First-principles data

SiH2Cl2 adsorbed on the Si-terminated (111) face of CoSi2 after preadsorption of 1.8 PF3 species per nm², periodic surface cell of 1.12 square nanometres by RPBE//rev-vdW-DF2 (remark: the same calculation in rev-vdW-DF2 missed its lab check on clean surfaces) => adsorbate binding energy (negative = attractive) 0.19 eV, E_ads − E_ads(clean surface), positive if weaker 0.01 eV
Si3H8 adsorbed on Si-terminated NbSi2(10-12) precovered with 13.7 Si per nm², 1.53 nm² cell by rev-vdW-DF2 (remark: this method missed its lab check on clean surfaces; the layer has a lower arrangement that the search missed) => adsorbate binding energy (negative = attractive) -0.60 eV
(CH3)3CNH2 on Rh(111) with 9.9 preadsorbed F atoms per nm², periodic surface cell of 1.01 square nanometres by RPBE//rev-vdW-DF2 (remark: the same calculation in rev-vdW-DF2 missed its lab check on clean surfaces) => adsorbate binding energy (negative = attractive) -0.90 eV, E_ads − E_ads(clean surface), positive if weaker -0.58 eV
RuCl4 adsorbed on Ru/Si-terminated CsCl-type RuSi(110) precovered with 4.1 N(CH3)2 per nm², periodic surface cell of 0.97 square nanometres by optB88-vdW//rev-vdW-DF2 (remark: the same calculation in rev-vdW-DF2 missed its lab check on clean surfaces; the surface itself rearranges; the layer rearranges into a higher form than its reference, and a lower one may exist; an adsorbed state may be short-lived) => adsorbate binding energy (negative = attractive) -1.85 eV, E_ads − E_ads(clean surface), positive if weaker 2.42 eV
HCOOH adsorbed on Ir(111) precovered with 1.9 acac per nm², 1.61 nm² cell, acac: acetylacetonate by r2SCAN+rVV10//rev-vdW-DF2 (remark: the same calculation in rev-vdW-DF2 missed its lab check on clean surfaces) => adsorbate binding energy (negative = attractive) -0.96 eV
Ru(Me-amd)2(CO)2 adsorbed on Ru(0001) precovered with 1.9 Me-amd per nm², 1.59 nm² cell, Me-amd: N,N'-dimethylacetamidinate by RPBE//rev-vdW-DF2 (remark: the same calculation in rev-vdW-DF2 missed its lab check on clean surfaces) => adsorbate binding energy (negative = attractive) 1.78 eV, E_ads − E_ads(clean surface), positive if weaker 2.57 eV
HNMe2 adsorbed on Ge(110), with one H on each top Ge atom, molecularly adsorbed at 0.74 per nm² by HSE06-D3//r2SCAN+rVV10 (remark: not checked against measurements) => electronic adsorption energy ΔE_ads, exothermic negative -0.34 eV
H2 adsorbed on the Cl-precovered (8.0 nm⁻²), Si-terminated (112) surface of tetragonal WSi2, periodic surface cell of 1.24 square nanometres by rev-vdW-DF2 (remark: this method missed its lab check on clean surfaces; the surface itself rearranges; the layer has a lower arrangement that the search missed; may include a further rebuilding of the surface) => adsorbate binding energy (negative = attractive) -0.07 eV, E_ads − E_ads(clean surface), positive if weaker 0.00 eV
Ru(EtCp)2 adsorbed on hydroxylated hexagonal La2O3(0001), with 10.0 OH per nm², molecularly adsorbed at 0.83 per nm² by ωB97M-V//r2SCAN+rVV10 (remark: not checked against measurements; one of several forms of this termination; the surface is metastable, as it has a lower form) => electronic adsorption energy ΔE_ads, exothermic negative -1.08 eV
ClF3 adsorbed on hydroxylated bixbyite In2O3(111), with 3.4 bridging OH per nm², coverage 0.56 per nm², intact by HSE06-D3//r2SCAN+rVV10 (remark: not checked against measurements; partly dissociated, with a bond stretched by over 18%; at best metastable, as a reacted form is lower in r2SCAN+rVV10) => electronic adsorption energy ΔE_ads, exothermic negative -1.62 eV
adsorbed HBr on the hydroxylated (001) surface of monoclinic ZrO2, with 7.5 bridging OH groups per nm², molecularly adsorbed at 0.93 per nm² by HSE06-D3//r2SCAN+rVV10 (remark: not checked against measurements; at best metastable, as a reacted form is lower in r2SCAN+rVV10) => electronic adsorption energy ΔE_ads, exothermic negative -0.45 eV
MeOH adsorbed on fluorinated bixbyite Y2O3(111), with 9.3 F per nm², molecularly adsorbed at 0.52 per nm² by HSE06-D3//r2SCAN+rVV10 (remark: not checked against measurements; one of several forms of this termination) => electronic adsorption energy ΔE_ads, exothermic negative -0.90 eV